Simulation summary

Compound & Space group & System & Method & Remark & Result \\
\hline
tetradymite-type Sb2SeTe2 & No. 166 & Bi_Se, sublattice concentration 1/7 & r2SCAN+D3(BJ) & - & substitution energy E_sub 1.59 eV \\
tetragonal BaSr2Sc2O6 (101) surface & No. 139 & film thickness 4.0 Å & DFT-HSE06 & - & surface energy σ 0.70 J/m² \\
rutile ruthenium oxide & - & Br_O, sublattice concentration 1/16 & DFT-PBEsol & - & DOS near EF (about ±0.4 eV) 0.648 states/eV per atom \\
4Hc-tantalum(IV) selenide & No. 186 & - & rev-vdW-DF2 & - & DOS near EF (about ±0.4 eV) 0.679 states/eV per atom \\
orthorhombic BaPd2Al5 & No. 71 & neutral V_Pd, 32 atoms per supercell & DFT-HSE06 & - & DOS near EF (about ±0.4 eV) 0.304 states/eV per atom \\
monoclinic dipotassium ditungstate (K2W2O7) & No. 14 & (010)-oriented surface, film thickness 20.6 Å & DFT-HSE06 & - & calculated smallest valence-to-conduction band gap at the same k-point 4.427 eV \\
tetragonal Ti5CuAl4 (101) surface & No. 123 & film thickness 11.1 Å & DFT (LDA) & - & calculated band gap 0.00 eV \\
rhombohedral Ga5N2As2Sb (11-20) surface & No. 160 & film thickness 5.6 Å & DFT-HSE06 & - & calculated band gap 1.09 eV \\
orthorhombic Nb3W13 & No. 38 & - & MACE-MPA-0 (machine-learned potential) & - & VRH shear modulus G 134.1 GPa; VRH Young's modulus 355.1 GPa; largest normal-mode wavenumber at the simulation cell's Brillouin-zone center 263.6 cm-1; ν_VRH 0.324; longitudinal acoustic velocity (polycrystalline average) 5.526 km s⁻¹; polycrystalline transverse sound velocity 2.818 km s⁻¹ \\
tetragonal ordered CdS0.2Se0.8 (100) surface & No. 119 & film thickness 8.5 Å & DFT-r2SCAN & - & surface energy σ 0.37 J/m² \\
rhombohedral InAl3P3Sb & No. 160 & - & DFT-HSE06 & - & calculated widest gap in the density of states around EF 1.129 eV; calculated E_gap (HOMO-LUMO) 1.129 eV \\
Ag4Cd2Sn2Te7Se & P1 & close pair & DFT (LDA) & doubtful: it includes the strain energy of another functional's geometry & pair interaction energy E_int (negative values indicate attraction) 0.008 eV \\